Simulation summary

Task: estimate the ωB97M-V//r2SCAN+rVV10 with a CCSD(T) cluster correction result for the reaction GeH2(g) + H* → GeH3* (insertion in a surface bond) at a surface Si atom on H-passivated Si(001)-(2×1) (2.36 nm² cell) (remark: not checked against measurements).
Answer: pre-reaction adsorption energy, negative when bound -0.87 eV and reaction energy ΔE, separated reactants → product -2.10 eV

Task: estimate the RPBE//r2SCAN+rVV10 result for the etch step (*CH2)2(*O)SiF + H2O(g) → (*CH2)(*O)SiF(OH) + *CH3 (H2O breaking the Si-C back bond; CH2 in place of two of the site's O neighbours) on hydroxylated low-cristobalite SiO₂(101) with 4.9 non-geminal silanols per nm² (1.63 nm² cell) (remark: not checked against measurements).
Answer: binding energy of the reactant on the surface before reaction (negative if bound) -0.29 eV and ΔE_rxn (separated reactants → product) 0.28 eV